Calculated properties

compound	space group	case	functional	result
RbZrBr3	P6_3/mmc, hexagonal	-	PET-OMat-S (machine-learned potential)	volume 33.3 Å³ per atom
HgAlO2	R-3m	-	DFT-PBEsol	volume 11.6 Å³ per atom
Ta2NbN3	P-6, hexagonal	(0001) in-plane biaxial strain of -0.5%	DFT-PBEsol	volume 11.2 Å³ per atom
ordered Ga0.5Al0.5N	P3m1, trigonal	uniaxial [1-100] strain of +2%	GW (G0W0@PBE)	calculated VBM–CBM gap 3.77 eV
Hg2As3I	C2/c, monoclinic	-	DFT-PBE	volume 28.5 Å³ per atom
VNiSi	F-43m, cubic	-	rSCAN	electronic density of states near the Fermi level (within about 0.2 eV) 1.161 states/eV per atom; mean Fermi speed 1.418 10⁵ m/s; near-E_F spin polarization 95.76 %; largest atomic spin magnetic moment 0.926 μB
boron antimonide	F-43m, cubic	-	DFT-PBE	ν (Hill average) 0.164; theoretical Vickers hardness (H_v, empirical model) 12.78 GPa; longitudinal wave velocity of the polycrystalline aggregate 5.923 km/s; transverse sound velocity v_t of the polycrystalline aggregate 3.756 km/s; θ_D from the mean sound velocity 466.3 K
ordered Mg0.5Zn0.5GeO3	R3, rhombohedral	-	HSE06@PBE	calculated VBM–CBM gap 4.87 eV